formula	space group	system	functional	remark	result
pristine Cu(111)	-	reaction Hf(NMe2)4 → C8H23HfN4* + H* (by C-H scission; Hf(NMe2)4 = tetrakis(dimethylamido)hafnium) at a full inhibitor layer of pivalic acid (bound by tBuCOOH → C5H9O2* + ½ H2; 3.4 per nm²), less one molecule per cell,, at a gas pressure of 10 Pa, in a 1.48 nm² simulation cell	transition-state theory on rev-vdW-DF2//r2SCAN+rVV10	not checked against measurements; the inhibitors move aside, over an unknown barrier; with estimated vibrations	Arrhenius activation energy Ea with the adsorbed state as initial state, T = 250 °C 1.01 eV; log k (base 10, k in s⁻¹) for the surface reaction from the adsorbed state at 250 °C 3.3; log10 of the reactive uptake coefficient at 250 °C -11.2
α-quartz O2Si	No. 154	aluminum–fluorine defect pair (AlSi–FO), charge -1, spin 1/2, about C1 symmetry, nucleus: Al with 3 O at 1.71 to 1.73 Å and 1 F at 1.76 Å, part of the defect, 2.97 Å from the atom with the most spin	PBEsol on HSE06 geometries	this charge is never the stable one; the isotropic part lacks core polarization	²⁷Al isotropic hyperfine coupling constant 15.2 MHz; axial hyperfine coupling constant b of ²⁷Al with A∥ = a + 2b 2.67 MHz
gas-phase ion-pair formation e⁻ + NiMe → Ni⁺ + CH3⁻ + e⁻	-	-	PBE0-D3(BJ)//ωB97X-D3(BJ)	not checked against measurements; the double hybrid and the other functionals disagree	Eth (thermochemical, 0 K) 10.31 eV
the gas-phase dissociation GaMe2(SiMe3)⁺ → GaMe(SiMe3) + CH3⁺	-	-	ωB97M-V//ωB97X-D3(BJ)	not checked against measurements	0 K dissociation energy 5.40 eV